Q: What does HSE give for Co3Nb2Zn2 [R-3m] (ferromagnetic)?
A: The density of states within about 0.4 eV of the Fermi level is 0.370 states/eV per atom, the spin polarisation near the Fermi level is 5.26 % and the largest spin moment on one atom is 1.789 μB.

Q: What does r²SCAN+D4 give for B5Ga3N5P3 [P3m1] (at the lattice parameters of Al3B5N5P3)?
A: The density of states within about 0.4 eV of the Fermi level is 0.261 states/eV per atom.

Q: What does r²SCAN give for CoPt7 [I4/mmm] (remark: not the ground state)?
A: The density of states within about 0.4 eV of the Fermi level is 1.107 states/eV per atom and the largest spin moment on one atom is 2.402 μB.

Task: estimate the rev-vdW-DF2 result for HfO9Sr3Ta2 [P-3m1].
Answer: density of states within about 0.4 eV of the Fermi level 0.214 states/eV per atom

Task: estimate the r²SCAN result for CoFe9MnPt [P4mm].
Answer: density of states within about 0.4 eV of the Fermi level 0.591 states/eV per atom, spin polarisation near the Fermi level -54.44 % and largest spin moment on one atom 3.338 μB

Task: estimate the v2-sregTM result for Ir4SiGe [Pmn21] (+3.6% shear strain between [100] and [001]).
Answer: density of states within about 0.4 eV of the Fermi level 0.508 states/eV per atom

Task: estimate the SOGGA11 result for MnPt2Zn [R-3m].
Answer: density of states within about 0.4 eV of the Fermi level 0.498 states/eV per atom and largest spin moment on one atom 3.729 μB

Q: What does vdW-DF-cx give for NbMoSeTe3 [P-6m2] (-2.25% uniaxial strain along [1-100])?
A: The density of states within about 0.4 eV of the Fermi level is 0.564 states/eV per atom.